Simulation summary

HSEsol run on gallium aluminum nitride Ga4Al3N7 (R3m) finished: computed band-gap energy = 2.99 eV
r²SCAN+rVV10 run on tantalum niobium tungsten selenide Ta2NbWSe8 (Pmm2) finished: mean atomic volume = 22.0 Å^3/atom
r2SCAN meta-GGA run on AuCu2Al (P21/m) finished: shortest interatomic distance involving Au = 2.589 Å
BEEF-vdW run on copper gold germanide Cu2Au3Ge (Cmmm) finished: formation energy from the elements = 0.04 eV/atom
SevenNet-0 (machine-learned potential) run on Ag-In compound Ag3In2 (P-3m1) finished: formation energy from the elements = -0.01 eV/atom
HSE06 hybrid DFT run on SnSb2Te4 (R-3m), -0.75% uniaxial strain along [1-100] finished: computed band-gap energy = 0.50 eV
PBEsol+SOC run on Sc-Co-Pt compound Sc3CoPt2 (P4/mmm) finished: magnetic moment per atom = 0.06 μB/atom
HSE06 hybrid DFT run on Cd3Zn5S6Te2 (P3m1), +1.6% biaxial strain in the (0001) plane, other dimensions held finished: computed band-gap energy = 1.16 eV